crystal & case & theory & remark & energy relative to AbA BcA stacking [meV per unit cell] & interlayer spacing between the facing atomic planes [Å] & electrostatic potential step (vacuum above minus below) [mV] & interlayer shear mode of rigid layers [cm-1] & interlayer breathing mode of rigid layers [cm-1] \\
\hline
bilayer of PtSSe (Se-Pt-S from the bottom) on H-MoTe2 in AbA CaB stacking & bottom-up stacking notation, uppercase anions, strained into a commensurate 1×1 cell & DFT-LDA & not checked against measurements & 4.27 & 3.093 & -762.8 & 18.1 & 26.8 \\